| Compound | Functional | Remark | Result |
|---|---|---|---|
| crystalline NbPd on amorphous ZrO2 with 4.5 O/nm² between them | r2SCAN | a learned potential made the glass; this method failed its lab check | Φm,eff 4.106 eV |
| P21/m V2O5(001) on I41/amd ScVO4(100) | r²SCAN+rVV10 with HSE06 band edges | - | valence band discontinuity ΔEv (positive if higher in V2O5) -1.69 eV; conduction band discontinuity ΔEc (positive if higher in V2O5) -3.00 eV |
| Cu(100) [Fm-3m]/Ba2CaWO6(001) [I4/m] | r²SCAN+rVV10 with HSE06 band edges | this method failed a lab check: a barrier's change between two metals on one substrate | electron Schottky barrier 0.51 eV; hole Schottky barrier 3.73 eV |
| MgCu2(111) [Fd-3m] on TaGe2(0001) [P6222] | r²SCAN+rVV10 | - | work per unit area to separate the interface into two free surfaces 3.46 J m-2; shortest film–substrate distance 2.41 angstrom; contact potential difference (CPD) -0.02 eV |
| ThNi2(0001) [P6/mmm] on LaOF(101) [P4/nmm] | r²SCAN+rVV10 | this method failed a lab check: work of separation | work per unit area to separate the interface into two free surfaces 1.23 J m-2 |
| PbTiO3(100) [P4mm] on Cu2CdSnTe4(001) [I-42m] | r²SCAN+rVV10 | - | work per unit area to separate the interface into two free surfaces 0.55 J m-2; shortest film–substrate distance 1.96 angstrom; interface dipole -0.41 eV |
| InAs(100) [F-43m] on Cu2CdSnTe4(001) [I-42m] | r²SCAN+rVV10 | - | work per unit area to separate the interface into two free surfaces 1.04 J m-2; shortest film–substrate distance 2.37 angstrom; interface dipole 0.39 eV |
| Al5C3N(0001) [P63/mmc] on PbTiO3(100) [P4mm] | r²SCAN+rVV10 | - | work per unit area to separate the interface into two free surfaces 1.78 J m-2; shortest film–substrate distance 1.88 angstrom; interface dipole 0.12 eV |